Simulation summary

We ran transition-state theory on optB88-vdW//r2SCAN+rVV10 on the reaction CF3COOH → O2CCF3* + H* (opening one of the surface's Si-O bonds) on amorphous SiO2 with 4.1 OH/nm² (A = 1.45 nm², P = 10 Pa) (remark: r2SCAN+rVV10 missed its lab check on sticking probabilities; a lower path may exist; one patch of a glass that a learned potential made; the slab has a lower form; with estimated vibrations) and found that its log10[k(250 °C)/s⁻¹] for the adsorbed precursor state reacting is -3.1.